Computed values

W3S4Se2, sheet / PBEsol (remark: doubtful) / ionization energy: 5.26 eV
Ge2MoCrTe6, sheet, +2% uniaxial strain in its plane, at right angles to a shortest lattice vector / PW91 / ionization energy: 5.13 eV
Bi4Se3Te3, sheet / PBE (remark: doubtful) / ionization energy: 5.46 eV
BiSbSe2Te, sheet / RPBE / ionization energy: 5.26 eV
S6Sn2Zr, sheet, in the ZrSn2Se6 lattice / PBE / ionization energy: 6.76 eV
Se2Sn, sheet / HSE06 / ionization energy: 6.49 eV
F8SnTi, sheet / PBEsol / ionization energy: 10.39 eV
OSn, sheet, under an in-plane biaxial strain of +0.8% / HSE06@PBE / ionization energy: 6.03 eV
MnBr2, sheet / PBEsol (remark: not the ground state) / ionization energy: 5.77 eV
BrGe2P, sheet / SCAN / ionization energy: 5.71 eV
PtSe2, sheet / LDA / ionization energy: 5.91 eV
InScS3, sheet / LDA / ionization energy: 6.56 eV
WMoS2Se2, sheet / PBE (remark: doubtful) / ionization energy: 5.31 eV
BiS6Sb3, sheet / PW91 / ionization energy: 5.92 eV
CaCl2, sheet, uniaxially strained in-plane by +3%, normal to a shortest lattice vector / HSE06@PBE / ionization energy: 9.11 eV
Bi3GaIn2Se6Te3, sheet / r²SCAN+D3(BJ) (remark: doubtful) / ionization energy: 5.17 eV
AgI2In, sheet, +0.8% uniaxial strain along the shortest lattice vector / LAK / ionization energy: 5.71 eV
MoS4W, sheet, +0.8% uniaxial strain along the shortest lattice vector / revPBE / ionization energy: 5.72 eV
GeSb2Te4, sheet / PBEsol / ionization energy: 4.83 eV
YCl3, sheet / r2SCAN / ionization energy: 8.77 eV
SbSnTe4Y, sheet, in the SnBiSbTe4 lattice / PBEsol (remark: doubtful) / ionization energy: 5.85 eV
CdCl2, sheet, uniaxially strained in-plane by +1%, normal to a shortest lattice vector / LDA / ionization energy: 8.15 eV
S6SnTiZr, sheet / LDA / ionization energy: 6.60 eV
Mo2SSe3, sheet / LDA (remark: doubtful) / ionization energy: 5.86 eV
WMo3O12, sheet, +2% biaxial strain in its plane / HSE06@PBE (remark: doubtful) / ionization energy: 9.84 eV
GaSnSbS4, sheet / PBEsol (remark: doubtful) / ionization energy: 5.09 eV
CaI8Pb3, sheet / RPBE / ionization energy: 6.57 eV
GeSe, sheet, under an in-plane biaxial strain of +1.5% / PBE / ionization energy: 5.08 eV
Sb2Te3, sheet / LDA / ionization energy: 5.18 eV
SSeW, sheet, under an in-plane biaxial strain of +2.4% / PBEsol (remark: doubtful) / ionization energy: 5.74 eV
AsBi3SSeTe4, sheet, in the Bi3SbSeSTe4 lattice / PBE0@PBE (remark: doubtful) / ionization energy: 5.84 eV
HfIN, sheet / rSCAN / ionization energy: 5.29 eV